DFT results

- Re3Si in Fm-3m: revTPSS density of states within about 0.2 eV of the Fermi level 0.780 states/eV per atom, mean Fermi velocity 3.956 10⁵ m/s
- cadmium mercury sulfide CdHg3S4 in #215: DFT (PBEsol) volume 25.4 Å³/atom
- Mo2Co3Si Laves phase, on the lattice of Mn2Co3Si: DFT (r2SCAN) mean distance to the nearest neighbour 2.449 Å, mean distance from the Mo site to its 16 nearest neighbours 2.778 Å
- cobalt aluminum silicide Co2AlSi2 in #164: DFT (PBEsol) elastic constant C33 430.8 GPa, elastic constant C44 85.78 GPa, Poisson's ratio (Hill average) 0.266, longitudinal speed of sound in a polycrystal 7.774 km/s, transverse speed of sound in a polycrystal 4.386 km/s, elastic Debye temperature 633.9 K
- barium hafnium oxide BaHf4O9 in #59: CHGNet 0.3.0 (machine-learned potential) (remark: without LO-TO splitting) highest zone-center phonon frequency 833 cm-1
- Mg3NiO4 in Cmmm: PET-OMat-S (machine-learned potential) elastic Debye temperature 785.3 K
- CaPdBN in P4/nmm, +2% biaxial strain in the (110) plane: DFT (r2SCAN) strain normal to the (110) plane -0.915 %
- intermetallic SrMnAl3 in #221: DFT (r2SCAN) longitudinal speed of sound in a polycrystal 6.060 km/s, transverse speed of sound in a polycrystal 3.496 km/s, elastic Debye temperature 423.7 K